TM run on PtAgCu₂ (Fm3̄m) finished: electronic density of states near the Fermi level (within about 0.2 eV) = 0.293 states/eV per atom, average electron speed at the Fermi level = 8.159 10⁵ m/s
MS-PBEl run on HfTa₂MoO₆ (R3) finished: net spin moment = 0.0 μB/atom
HSE06+D3 run on GaBrI₂ (P1̄) finished: wavenumber of the lowest-lying optical phonon at the Brillouin zone centre (negative if imaginary) = 15.47 cm^-1
HSE06 run on YTiPtPd (F-43m), on the lattice of YScPtPd finished: calculated E_gap = 0.0 eV